Simulation summary

native oxide of Co metal (wurtzite CoO(0001) model, 5.7 bridging OH groups per nm²), reaction Ru(dmbd)(CO)3 → C9H9O3Ru* + H* (by C-H scission; Ru(dmbd)(CO)3 = tricarbonyl(2,3-dimethylbutadiene)ruthenium), slab cell with a surface area of 1.40 nm² / optB88-vdW//r2SCAN+rVV10 (remark: not checked against measurements; this method nearly closes the oxide's gap) / reaction energy before product desorption, relative to the separated reactants: -0.19 eV
alpha-quartz SiO2 (space group P3221), interstitial H, net spin 0 μB at charge +1 and 1 μB at charge 0 / HISS (remark: one charge is never the lowest (negative U); such values missed their lab check) / Franck–Condon energy EFC in final charge state +1, from the ground-state geometry of initial charge state 0: 5.78 eV
alpha-AlF3 (01-12), 5-fold coordinated site, reaction Al(acac)2* + F* + Hacac(g) → Al(acac)3* + HF(g) at a top Al atom (originally bonded to 5 F), A = 1.92 nm² per surface cell / RPBE//r2SCAN+rVV10 (remark: not checked against measurements; a state may be metastable) / energy change on ligand uptake: 1.59 eV
the reaction Pt(cyclo[CH2CH2CHCHCH2CHCHCH])* → Pt* + cyclo[CH2CH2CHCHCH2CHCHCH]* on Si-terminated PtSi(011) (axes b < a < c) / r2SCAN+rVV10//rev-vdW-DF2 (remark: this method puts whole depositions too far uphill; the surface itself rearranges) / energy change of the surface reaction, each species adsorbed on its own: 0.76 eV
the gas-phase ion-pair formation e⁻ + RhCp2 → RhCp⁺ + Cp⁻ + e⁻ / r2SCAN-D4//ωB97X-D3(BJ) (remark: not checked against measurements) / thermodynamic threshold (T = 0 K): 8.64 eV
Σ13 (31-40)[0001] symmetric tilt grain boundary in hcp Re / r2SCAN (remark: not checked against measurements; the cut leaves faces that lie above the crystal's plain ones) / separation energy: 5.63 J/m²
MgO (space group Fm-3m, cubic), Mg primary knock-on atom (PKA), [-0.03 0.87 1] knock-on in a 184-atom cell at 0 K, 6-fold coordinated by O, launched 41° from the vector to a bonded neighbour, initial line of flight passing 0.2 Å from the Mg atom 3.0 Å ahead / r2SCAN molecular dynamics / greatest distance of the primary recoil atom from its original site for an initial kinetic energy of 11.9 eV: 1.35 Å / greatest distance of the primary recoil atom from its original site for an initial kinetic energy of 17.2 eV: 1.64 Å / greatest distance of the primary recoil atom from its original site for an initial kinetic energy of 20.6 eV: 1.79 Å / greatest distance of the primary recoil atom from its original site for an initial kinetic energy of 24.8 eV: 1.92 Å / greatest distance of the primary recoil atom from its original site for an initial kinetic energy of 29.7 eV: 2.03 Å / greatest distance of the primary recoil atom from its original site for an initial kinetic energy of 35.7 eV: 2.90 Å
a-Ga-Zn-O (cation ratio Ga:Zn = 1:5), Zn atom (bonded to 4 O; 2.44 Å from the defect) at interstitial H (charge -1; as a hydroxyl; nearest metals Zn at 2.4 Å, Zn at 2.4 Å, Zn at 2.4 Å, Ga at 2.9 Å and Zn at 2.9 Å) / LAK on r2SCAN geometries (remark: such values missed their lab check; a learned potential made the glass; metals trap two of the electrons, and in HSE06 such forms are almost never as stable as charge +1) / C_Q(⁶⁷Zn): 17.2 MHz
β-Ga2O3 (space group C2/m, monoclinic), N interstitial, defect charge of +3 / r2SCAN (remark: metastable, as the same atoms form a lower defect) / q_Bader(O) averaged over 3 atoms 1.4 Å from the defect center: -0.83 e / q_Bader(Ga) averaged over 2 atoms 2.3 Å from the defect center: 1.93 e / net Bader charge of one oxygen atom located 2.6 Å from the centre of the defect: -1.27 e / net Bader charge of one gallium atom located 2.7 Å from the centre of the defect: 1.99 e / q_Bader(O) averaged over 2 atoms 2.7 Å from the defect center: -1.29 e / net Bader charge of one gallium atom located 2.8 Å from the centre of the defect: 1.91 e
W(110), with half a layer of O in threefold hollows (2×1), tetrakis(ethylmethylamido)hafnium adsorbed, 1.13 nm² cell / r2SCAN+rVV10 (remark: not checked against measurements; crowded by its periodic images) / molecular E_ads, negative for exothermic adsorption: -2.73 eV
substitution of NH3 for H2O in aqueous [Ru(NH3)4(H2O)2]²⁺ to form [Ru(NH3)5(H2O)]²⁺ / DLPNO-CCSD(T)/CBS//B3LYP-D4 plus ωB97M-V/SMD solvation with no outer waters (remark: the same calculation in ωB97M-V/SMD missed its lab check; the method's mean absolute error on like measurements is 9.5 log units) / log10 of the complex formation constant at 25 °C: 7.0
In-Ga-Zn oxide (amorphous, 1:1:4 metal atomic ratio), Ga atom (bonded to 4 O; 3.74 Å from the defect) at an O vacancy (charge 0; the missing O was bonded to 2 In and 2 Zn; nearest metals In at 1.8 Å, In at 2.2 Å, Zn at 2.4 Å, Zn at 3.0 Å and Zn at 3.4 Å) / HSE06 on r2SCAN geometries (remark: such values missed their lab check; a learned potential made the glass; it may ionize in a larger cell) / ⁷¹Ga NMR quadrupolar coupling parameter C_Q: 14.1 MHz
alpha-Al2O3, Ge incorporated on the Al sublattice / r2SCAN with HSE06 band edges (remark: a charge may not be stable; an unsure finite-size correction; the host's gap may be too narrow; this method missed its lab check) / (2-/3-) triple acceptor level above the valence band: 7.99 eV / (2-/3-) triple acceptor level below the conduction band: 0.12 eV
In-Ga-Zn oxide (amorphous, 1:3:2 metal atomic ratio), O atom (neighbours Ga at 1.84 Å (which has 3 O), Ga at 1.89 Å (4 O), Zn at 2.01 Å (4 O); 1.87 Å from the defect) at an O vacancy holding one H (charge -1; as H on metal; the missing O was bonded to 3 Ga; nearest metals Ga at 1.4 Å, In at 2.1 Å, Zn at 2.4 Å, Ga at 3.3 Å and Ga at 3.4 Å) / r2SCAN (remark: not checked against measurements; a learned potential made the glass; metals trap two of the electrons, and in HSE06 such forms are almost never as stable as charge +1; without the cell's charged background, about 0.2 eV higher per unit of positive charge; with the core hole its sign may differ) / initial-state contribution to the O 1s binding energy shift from the average over O atoms in the defect-free film: -0.25 eV / initial-state O 1s core-level shift (CLS) from the same atom's binding energy in the pristine structure: -0.83 eV
interstitial B at the Σ11 (113)[1-10] symmetric tilt grain boundary in L12 Al3Sc, most stable site, solute coverage of 1 atom per 1.11 nm² / r2SCAN / r_min(B–Al) measured from the solute: 2.18 Å / r_min(B–Sc) measured from the solute: 2.72 Å / Bader charge on the B solute atom: -3.70 e / V_Voronoi of the B solute: 10.8 Å3
IrP2 (space group P21/c) / RPBE//rev-vdW-DF2 (remark: not checked against measurements) / ΔHf(298 K) from Ir(s) and P(s, black), harmonic approximation: -0.723 eV per atom
gaseous CuEt, name: ethylcopper / binary-encounter-Bethe (BEB) theory on Hartree-Fock orbitals with an ωB97M-V threshold (remark: not checked against measurements; Hartree-Fock's electronic state may differ from DFT's) / Maxwellian electron-impact ionization rate coefficient at Te = 2 eV: 3.6e-16 m³/s / Maxwellian electron-impact ionization rate coefficient at Te = 3 eV: 2.2e-15 m³/s / Maxwellian electron-impact ionization rate coefficient at Te = 5 eV: 1.2e-14 m³/s / Maxwellian electron-impact ionization rate coefficient at Te = 10 eV: 5.9e-14 m³/s
bare NiAl (110) substrate, N atom (bonded to 2 C and Hf; one of 2 alike) of intact adsorbed HfCp(NMe2)3, areal coverage of 1.08 per square nanometer / r2SCAN on r2SCAN+rVV10 geometries / initial-state Bader charge of N (no core hole): -1.29 e / max–min spread in initial-state N 1s chemical shifts among like atoms: 0.20 eV
the gas-phase dissociation AlCl2(OPh)⁻ → AlCl2 + OPh⁻ / ωB97M-V//ωB97X-D3(BJ) (remark: not checked against measurements) / ΔE of dissociation at 0 K: 3.09 eV
Ni substituting for Al at the coincidence interface of NiAl(110) with bcc Ta(110), one antisite atom per 0.70 nm², matched at 2:3 surface cells, rotated by 0°, Ta strained by 0.1% and 0.1% / PBEsol (remark: not checked against measurements; an idealized interface, with no sites tried inside the Ta) / energy of the solute at its most stable segregation site minus that on a substitutional site in bulk NiAl: -0.32 eV
aqueous conversion of [Cu(C4H4O4)(H2O)5] (octahedral, doublet, ligand bound by 1 carboxyl O) to [Cu(C4H4O4)(H2O)3] (square pyramidal, doublet, ligand bound by 2 carboxyl O), balanced by liquid water; ligand, in any protonation state: succinate / PBE0-D3(BJ)/SMD//B3LYP-D4 with no outer waters (remark: not checked against measurements) / standard free energy change ΔG° at 25 °C: 1.3 kJ mol⁻¹
CO2 adsorbed on β-Si3N4(0001) carrying 6.0 F atoms and 6.0 NH groups per square nanometre, molecular adsorption, coverage 0.67 nm⁻² / r2SCAN+rVV10 / sum of the net atomic Bader charges over the adsorbate: 0.00 e / adsorption-induced change in vacuum level, ΔE_vac: 0.00 eV
amorphous MoO3 with 4.1 OH per nm² (a model of molybdenum's native oxide), reaction O-H* + Ru(dmpd)2 → O-Ru(dmpd)* + Hdmpd (Ru(dmpd)2 = bis(2,4-dimethylpentadienyl)ruthenium), 1.46 nm² cell / rev-vdW-DF2//r2SCAN+rVV10 (remark: r2SCAN+rVV10 missed its lab check on barriers; a structure isn't fully relaxed; from a constrained structure, not a true saddle; includes a surface proton's move; its electronic state is in doubt; one patch of a glass that a learned potential made) / activation energy from the adsorbed state: 1.35 eV
amorphous In-Ga-Zn oxide (In:Ga:Zn = 3:2:1), O atom (neighbours Ga at 1.83 Å (which has 4 O), Ga at 1.85 Å (4 O), Ga at 1.95 Å (5 O); 2.42 Å from the defect) at an O vacancy holding one H (charge +1; as H on metal; the missing O was bonded to 2 In and 2 Ga; nearest metals In at 2.0 Å, Ga at 2.3 Å, In at 2.3 Å, Ga at 2.4 Å and In at 2.9 Å) / LAK on r2SCAN geometries (remark: such values missed their lab check; a learned potential made the glass) / C_Q (e²qQ/h) of ¹⁷O: 5.34 MHz / quadrupolar asymmetry parameter ηQ: 0.42